Calculated properties

A Si dangling bond (backed by three Si, a centre of the Pb family) near the interface of structural model 2 of the Si(110)/SiO2 interface (2.2 Å into the Si from interface 2) was studied in HSE06 (remark: one site in one model; this method failed its lab check), where its ε_vert(0→-1) − EV(Si) equals 1.28 eV, its ionic relaxation energy in charge state -1 after a vertical transition from charge state 0 equals 0.44 eV, its ε_vert(-1→0) − EV(Si) equals 0.33 eV, its ionic relaxation energy in charge state 0 after a vertical transition from charge state -1 equals 0.51 eV and its ΔQ (0/-1) equals 3.3 amu^½ Å.